SevenNet-l3i5 (machine-learned potential) gives GdMn2Si2 in I4/mmm (+0.8% biaxial strain in the (001) plane) an E(ε) − E(0) of 1.366 meV per atom and a direction-averaged in-plane stress σip (positive for tension) of 1.701 GPa.
SevenNet-0 (machine-learned potential) predicts that Pb6SSe4Te in P3m1 (-2.4% biaxial strain in the (0001) plane) has an E(ε) − E(0) of 5.454 meV per atom and a direction-averaged in-plane stress σip (positive for tension) of -1.218 GPa.
rigid-ion Morse (force field) gives ilmenite-type O3TiZn (ε_biax = +3% in the (0001) plane, all other strains zero) an E(ε) − E(0) of 24.69 meV per atom and a direction-averaged in-plane stress σip (positive for tension) of 11.87 GPa.
r²SCAN gives Ag2Zn5Al in Pbam (+2% biaxial strain in the (010) plane) (remark: doubtful) an E(ε) − E(0) of 3.998 meV per atom.
PET-MAD-S 1.6 (machine-learned potential) predicts that hafnium molybdenum nitride (HfMoN2) in P-6m2, no. 187 (-0.75% (10-10) biaxial strain) has an E(ε) − E(0) of 1.524 meV per atom and a direction-averaged in-plane stress σip (positive for tension) of -3.135 GPa.
SevenNet-0 (machine-learned potential) predicts that SmAuGe in Cmc21 (-1% biaxial strain in the (0001) plane) has an E(ε) − E(0) of 1.258 meV per atom and a direction-averaged in-plane stress σip (positive for tension) of -0.892 GPa.
GGA-PBEsol predicts that Mg3MoN4 in Pmn21 (+1.5% biaxial strain in the (010) plane) has an E(ε) − E(0) of 3.118 meV per atom and a direction-averaged in-plane stress σip (positive for tension) of 2.719 GPa.
MEAM (force field) predicts that delta-Al3Pd2 (ε_[1-100] = -2%, uniaxial) has an E(ε) − E(0) of 1.872 meV per atom and a uniaxial stress (tension positive) of -2.022 GPa.
MACE-MPA-0 (machine-learned potential) predicts that Hf2Ge in I4/mcm (+1.5% uniaxial strain along [001], other dimensions held) has an E(ε) − E(0) of 3.015 meV per atom and a uniaxial stress (tension positive) of 3.282 GPa.
MACE-MPA-0 (machine-learned potential) predicts that intermetallic HfTiAg10 in I4/mmm, no. 139 (ε_[001] = +0.5%, uniaxial) has an E(ε) − E(0) of 0.049 meV per atom and a uniaxial stress (tension positive) of 0.163 GPa.
Stillinger-Weber (force field) predicts that Hg5Se5TeZn in P3, no. 143 (ε_biax = +3% in the (0001) plane, all other strains zero) has an E(ε) − E(0) of 18.50 meV per atom and a direction-averaged in-plane stress σip (positive for tension) of 3.343 GPa.
PET-OMAD-S (machine-learned potential) gives GeSiO4 in P-421m (+1.6% biaxial strain in the (001) plane) an E(ε) − E(0) of 5.430 meV per atom and a direction-averaged in-plane stress σip (positive for tension) of 6.050 GPa.
r²SCAN predicts that Cu4Cd2HfSnS8 in Amm2 (+1.6% uniaxial strain along [100]) has an E(ε) − E(0) of 1.139 meV per atom and a uniaxial stress (tension positive) of 1.150 GPa.
r²SCAN predicts that wolframite-type MgO4W in P2/c, no. 13 (+0.5% (001) biaxial strain) has an E(ε) − E(0) of 0.340 meV per atom and a direction-averaged in-plane stress σip (positive for tension) of 1.326 GPa.
r²SCAN predicts that HgMg2S2Te in P3m1, no. 156 (ε_[0001] = +1%, uniaxial) has an E(ε) − E(0) of 0.531 meV per atom and a uniaxial stress (tension positive) of 0.634 GPa.
GGA-PBEsol gives magnesium carbide (Mg2C3) in Pnnm, no. 58 (-2% (001) biaxial strain) an E(ε) − E(0) of 6.129 meV per atom and a direction-averaged in-plane stress σip (positive for tension) of -3.837 GPa.